DFT results

ωB97X-D3(BJ) gives the gas-phase reaction Hf(CH3O)3Cp + cyclo[CH2SiH2CH2SiH2] → Hf(CH2SiH2CH2SiH2OCH3)(CH3O)2Cp (second reactant: a molecular model of a carbosilane ring of two Si; surface modeled: a low-k organosilicate) a Hf-O distance (reacting bond in the first reactant) of 1.94 Å, a Hf-O Mayer bond order (reacting bond in the first reactant) of 1.02, a Hirshfeld charge on the Hf in the first reactant of 0.73 e, a Si-C distance (reacting bond in the second reactant) of 1.89 Å, a Si-C Mayer bond order (reacting bond in the second reactant) of 1.03 and a Hirshfeld charge on the Si at the reaction site in the second reactant of 0.34 e.

B3LYP-D4/C-PCM predicts that the second transition state in the aqueous cleavage of the Hf-O bond of HfF3-OSi(OH)3 (a cluster model of a silicate of Hf) by HF2⁻ (3 further explicit waters, etchant at 1 mol/L, a path on which the metal first binds the new group; at this point: H transfer) has a Hf-O distance (bond to the leaving group) of 2.201 Å and a magnitude of the imaginary frequency of 619 cm-1.

ωB97X-D3(BJ) gives the gas-phase reaction Hf(CH3)2Cp2 + Si(OH)(OSiH3)3 → Hf(CH3)Cp2(OH) + Si(CH3)(OSiH3)3 (second reactant: a molecular model of a lone silanol; surface modeled: silica) a Hf-O distance (new bond in the first product) of 1.98 Å, a Hf-O Mayer bond order (new bond in the first product) of 1.15, a Hirshfeld charge on the Hf in the first product of 0.56 e, a Si-C distance (new bond in the second product) of 1.84 Å, a Si-C Mayer bond order (new bond in the second product) of 1.22 and a Hirshfeld charge on the Si at the reaction site in the second product of 0.57 e.

ωB97X-D3(BJ) predicts that gaseous Hf(OiPr)3 (name: triisopropoxohafnium) has a Hf-O distance (center to ligand) of 1.931 Å, a smallest O-Hf-O angle of 119 degrees and a largest O-Hf-O angle of 120 degrees.

B3LYP-D4/C-PCM gives the third transition state in the aqueous cleavage of the Hf-O bond of Hf(OH)3-OZr(OH)3 (a cluster model of doped or mixed HfO2) by H2O2 (keeping its O-O bond) (3 further explicit waters, etchant at 1 mol/L, a path on which the metal first binds the new group; at this point: Hf-O forms and 2 H transfers) a Hf-O distance (bond to the leaving group) of 2.182 Å, a magnitude of the imaginary frequency of 800 cm-1, a Hf-O distance (forming bond) of 2.151 Å and an angle between the forming bond and the bond to the leaving group of 165 degrees.

ωB97X-D3(BJ) predicts that the reactant complex of the gas-phase reaction Hf(CH3CH(CH3)O)4 + SiH3OH → Hf(CH3CH(CH3)O)3(OSiH3) + CH3CH(CH3)OH (singlet; second reactant: a molecular model of a lone silanol, in its smallest model; surface modeled: silica) has a Hf-O distance (bond that the reaction breaks) of 2.10 Å, a Hf-O Mayer bond order (bond that the reaction breaks) of 0.54, a H-O distance (bond that the reaction breaks) of 0.96 Å, a H-O Mayer bond order (bond that the reaction breaks) of 0.93, a Hf-O distance (bond that the reaction forms) of 2.24 Å and a Hf-O Mayer bond order (bond that the reaction forms) of 0.36.

B3LYP-D4/C-PCM gives the first transition state in the aqueous cleavage of the Hf-O bond of Hf(OH)3-OTi(OH)3 (a cluster model of doped or mixed HfO2) by H3PO4 (3 further explicit waters, etchant at 1 mol/L, a path on which the metal first binds the new group; at this point: Hf-O forms) a Hf-O distance (bond to the leaving group) of 2.033 Å, a magnitude of the imaginary frequency of 34 cm-1, a Hf-O distance (forming bond) of 3.400 Å and an angle between the forming bond and the bond to the leaving group of 74 degrees.

B3LYP-D4/C-PCM predicts that the second transition state in the aqueous cleavage of the Hf-O bond of Hf(OH)3-OTi(OH)3 (a cluster model of doped or mixed HfO2) by HF2⁻ (3 further explicit waters, etchant at 1 mol/L, a path on which the metal first binds the new group; at this point: Hf-F forms) has a Hf-O distance (bond to the leaving group) of 2.049 Å, a magnitude of the imaginary frequency of 104 cm-1, a Hf-F distance (forming bond) of 3.079 Å and an angle between the forming bond and the bond to the leaving group of 77 degrees.

B3LYP-D4/C-PCM predicts that the first intermediate in the aqueous cleavage of the Hf-O bond of HfF3-OSi(OH)3 (a cluster model of a silicate of Hf) by HF2⁻ (3 further explicit waters, etchant at 1 mol/L, a path on which the metal first binds the new group; at this point: with the bond whole and a new group other than water on the metal) has a Hf-O distance (bond to the leaving group) of 2.041 Å.

ωB97X-D3(BJ) gives gaseous HfOBr (name: bromooxohafnium) a Hf-O distance of 1.735 Å, a Hf-Br distance of 2.498 Å and a Br-Hf-O angle of 113 degrees.

B3LYP-D4/C-PCM predicts that the second transition state in the aqueous cleavage of the Hf-O bond of Hf(OH)3-OSi(OH)3 (a cluster model of a silicate of Hf) by HF (3 further explicit waters, etchant at 1 mol/L, a path on which the metal first binds the new group; at this point: 2 H transfers) has a Hf-O distance (bond to the leaving group) of 2.199 Å and a magnitude of the imaginary frequency of 641 cm-1.

B3LYP-D4/C-PCM predicts that the second intermediate in the aqueous cleavage of the Hf-O bond of Hf(OH)3-OSi(OH)3 (a cluster model of a silicate of Hf) by H3PO4 (3 further explicit waters, etchant at 1 mol/L, a path on which the metal first binds the new group; at this point: with the bond whole and a new group other than water on the metal) has a Hf-O distance (bond to the leaving group) of 2.313 Å.

ωB97X-D3(BJ) gives the product complex of the gas-phase reaction Hf(CH3O)(MeCp)2(CH3) + Si(NH2)4 → Hf(NHSi(NH2)3)(MeCp)2(CH3) + CH3OH (singlet; second reactant: a molecular model of an amino group; surface modeled: silicon nitride) a Hf-O distance (bond that the reaction breaks) of 4.04 Å, a Hf-O Mayer bond order (bond that the reaction breaks) of 0.04, a H-N distance (bond that the reaction breaks) of 2.06 Å, a H-N Mayer bond order (bond that the reaction breaks) of 0.08, a Hf-N distance (bond that the reaction forms) of 2.09 Å and a Hf-N Mayer bond order (bond that the reaction forms) of 0.90.

B3LYP-D4/C-PCM gives the third transition state in the aqueous cleavage of the Hf-O bond of Hf(OH)3-OAl(OH)2(H2O) (a cluster model of doped or mixed HfO2) by HF2⁻ (3 further explicit waters, etchant at 1 mol/L, a path on which the metal first binds the new group; at this point: Hf-O breaks) a Hf-O distance (bond to the leaving group) of 3.441 Å and a magnitude of the imaginary frequency of 91 cm-1.

B3LYP-D4/C-PCM gives the third transition state in the aqueous cleavage of the Hf-O bond of Hf(OH)3-OHf(OH)3 (a cluster model of HfO2) by H2PO4⁻ (3 further explicit waters, etchant at 1 mol/L, a path on which the metal first binds the new group; at this point: 2 H transfers) a Hf-O distance (bond to the leaving group) of 2.122 Å and a magnitude of the imaginary frequency of 600 cm-1.

B3LYP-D4/C-PCM gives the fifth transition state in the aqueous cleavage of the Hf-O bond of Hf(OH)2F-OHf(OH)3 (a cluster model of HfO2) by H2O2 (keeping its O-O bond) (3 further explicit waters, etchant at 1 mol/L, a path on which the metal first binds the new group; at this point: Hf-O breaks) a Hf-O distance (bond to the leaving group) of 3.130 Å and a magnitude of the imaginary frequency of 90 cm-1.